Simulation summary

HSE03 run on monoclinic ordered Hf0.5Zr0.5O2 [P21/c], (001) surface plane, film thickness 5.4 Å finished: electron affinity = 2.83 eV
PBEsol run on GeSiO4 [P21/c], (010) surface, 8.6 Å film finished: electron affinity = 5.43 eV